First-principles data

At the r²SCAN+rVV10 level, fluorite-type NiSi2 (110) on a PbFCl-type LaSF (001) substrate shows a shortest distance across of 2.36 Å and an interface dipole of -0.04 eV.

According to r²SCAN with HSE06 band edges, a-HfO2 with a largely disordered SrTa metal gate, with 2 interfacial O atoms per nm² (remark: a learned potential made the glass; doubtful) has a hole barrier of 4.579 eV.